Computed values

Crystal	Symmetry	Case	Functional	Remark	Result
orthorhombic LiCuAsCl	Pmmn	-	PBEsol	-	density of states within about 0.2 eV of the Fermi energy 0.218 states/eV per atom
TiSnSSe3	-	ultrathin sheet	WC+SOC	-	density of states within about 0.2 eV of the Fermi energy 0.221 states/eV per atom
L12 Ni3Mn	Pm-3m	-	r²SCAN	-	density of states within about 0.2 eV of the Fermi energy 0.479 states/eV per atom; spin polarization near the Fermi level -33.75 %; Hill-averaged shear modulus G_H 97.33 GPa; Hill-averaged Young's modulus 249.2 GPa; elastic tensor component C11 261.9 GPa; elastic tensor component C12 152.5 GPa
hexagonal AgPt3B	P6/mmm	-	r²SCAN	-	density of states within about 0.2 eV of the Fermi energy 0.323 states/eV per atom
orthorhombic Ti2MoAl5	Pmm2	-	PBEsol	-	density of states within about 0.2 eV of the Fermi energy 0.597 states/eV per atom
hcp Li	-	+1% uniaxial deformation along [11-20]	optB88-vdW	-	density of states within about 0.2 eV of the Fermi energy 0.487 states/eV per atom; ⟨v_F⟩ 7.649 10⁵ m/s; total energy per atom referenced to zero strain 0.075 meV/atom; uniaxial stress (tension positive) 0.097 GPa
trigonal Li2F	P-3m1	-	r²SCAN	-	density of states within about 0.2 eV of the Fermi energy 0.121 states/eV per atom; Hill-averaged shear modulus G_H 16.59 GPa; Hill-averaged Young's modulus 42.81 GPa; elastic tensor component C11 83.97 GPa; elastic tensor component C12 22.04 GPa; elastic tensor component C13 -2.07 GPa
cubic Ge	Ia-3	at a pressure of 1 GPa	revPBE	-	density of states within about 0.2 eV of the Fermi energy 0.177 states/eV per atom
rhombohedral TiBiFe2O6	R3	at a pressure of 6 GPa	r²SCAN	not the ground state	density of states within about 0.2 eV of the Fermi energy 0.459 states/eV per atom; spin polarization near the Fermi level -100 %; largest single-site spin moment (m_max) 3.910 μ_B
BaVO3	Pm-3m	-	PBEsol	-	density of states within about 0.2 eV of the Fermi energy 0.344 states/eV per atom; spin polarization near the Fermi level 15.09 %; Hill-averaged shear modulus G_H 119.3 GPa; Hill-averaged Young's modulus 295.6 GPa; elastic tensor component C11 321.2 GPa; elastic tensor component C12 122.1 GPa
trigonal PbSiGe2	P3m1	-	PBEsol	-	density of states within about 0.2 eV of the Fermi energy 0.142 states/eV per atom
Li2RhAl	F-43m	-	PW91	-	density of states within about 0.2 eV of the Fermi energy 0.337 states/eV per atom; ⟨v_F⟩ 7.729 10⁵ m/s
Sn2GeSi	R3m	-	PBE	-	density of states within about 0.2 eV of the Fermi energy 0.192 states/eV per atom; ⟨v_F⟩ 4.931 10⁵ m/s
MoSi2-type AlAu2	-	-	r²SCAN	-	density of states within about 0.2 eV of the Fermi energy 0.244 states/eV per atom; ⟨v_F⟩ 12.20 10⁵ m/s
monoclinic PtNi3GeSi3	Pm	(010) plane strained biaxially by -1.2%	LDA	-	density of states within about 0.2 eV of the Fermi energy 0.298 states/eV per atom
delta-TiH2	-	-	PBEsol	-	density of states within about 0.2 eV of the Fermi energy 0.564 states/eV per atom; ⟨v_F⟩ 1.943 10⁵ m/s; direction-averaged Drude plasma frequency 2.936 eV; ρ_0λ averaged over transport directions 10.75 10⁻¹⁶ Ω m²
tetragonal CdPbS2	P4/mmm	at a pressure of 6 GPa	PBE	-	density of states within about 0.2 eV of the Fermi energy 0.133 states/eV per atom
monoclinic Li4HgGeO4	C2/m	at a pressure of 6 GPa	PBEsol	-	density of states within about 0.2 eV of the Fermi energy 0.149 states/eV per atom
monoclinic SnSi3C2Ge2	Cm	(001) plane strained biaxially by +0.5%	LDA	-	density of states within about 0.2 eV of the Fermi energy 0.055 states/eV per atom
orthorhombic VNiTa2Si2	Amm2	at a pressure of 6 GPa	PBE	-	density of states within about 0.2 eV of the Fermi energy 0.666 states/eV per atom
orthorhombic La2Co3Cu3	Pmmm	(001) plane strained biaxially by -1.2%	LDA	doubtful	density of states within about 0.2 eV of the Fermi energy 0.587 states/eV per atom; average in-plane stress (σ_xx + σ_yy)/2 (tensile > 0) -2.147 GPa
TiAuCu2	P4/mmm	-	LDA	-	density of states within about 0.2 eV of the Fermi energy 0.948 states/eV per atom; spin polarization near the Fermi level 8.39 %; largest single-site spin moment (m_max) 0.163 μ_B
tetragonal PbLaV2O5	P4/mmm	-	PBEsol	-	density of states within about 0.2 eV of the Fermi energy 0.574 states/eV per atom; spin polarization near the Fermi level 46.81 %; largest single-site spin moment (m_max) 1.060 μ_B
HgZnGaBi2	P2/m	-	LDA	-	density of states within about 0.2 eV of the Fermi energy 0.401 states/eV per atom
hexagonal WMoN2I2	P-6m2	-	LDA	-	density of states within about 0.2 eV of the Fermi energy 0.416 states/eV per atom
TaSTe	P-6m2	-	LDA	-	density of states within about 0.2 eV of the Fermi energy 1.096 states/eV per atom
TlGaBi2	P4/mmm	-	PBE	-	density of states within about 0.2 eV of the Fermi energy 0.472 states/eV per atom; ⟨v_F⟩ 7.023 10⁵ m/s
hexagonal ZrNbB4	P6/mmm	-	PBEsol	-	density of states within about 0.2 eV of the Fermi energy 0.230 states/eV per atom; Hill-averaged shear modulus G_H 235.9 GPa; Hill-averaged Young's modulus 550.5 GPa; elastic tensor component C11 600.5 GPa; elastic tensor component C12 94.06 GPa; elastic tensor component C13 155.3 GPa
monoclinic CoPd3GeSi3	Pm	at a pressure of 4 GPa	optB86b-vdW	-	density of states within about 0.2 eV of the Fermi energy 0.284 states/eV per atom
trigonal RhPt2	P-3m1	-	r²SCAN+rVV10	-	density of states within about 0.2 eV of the Fermi energy 1.724 states/eV per atom; ⟨v_F⟩ 3.859 10⁵ m/s
trigonal In3N2As	P3m1	-	PBEsol	-	density of states within about 0.2 eV of the Fermi energy 0.159 states/eV per atom
rhombohedral BaAl2NbO6	R32	-	PBEsol	-	density of states within about 0.2 eV of the Fermi energy 0.520 states/eV per atom